Computed values

[r2SCAN meta-GGA] ThSnS in P4/nmm: density = 8.50 g/cc, energy above the convex hull of competing phases = -55 meV/atom, cohesion energy = 5.56 eV atom⁻¹, density of states at the Fermi level = 0.34 per eV per atom
[DFT (PBE)] Ag2LiHS2 in R3m: density = 4.38 g/cc, energy above the convex hull of competing phases = 87 meV/atom, cohesion energy = 2.84 eV atom⁻¹, density of states at the Fermi level = 0.01 per eV per atom
[r2SCAN meta-GGA] Ac7Na3Cs4O14 in R3m: density = 6.98 g/cc, energy above the convex hull of competing phases = 34 meV/atom, cohesion energy = 5.24 eV atom⁻¹
[r2SCAN+U] calcite-type CoCO3: density = 4.22 g/cc, energy above the convex hull of competing phases = -152 meV/atom [experiment: density = 4.2 g/cm³]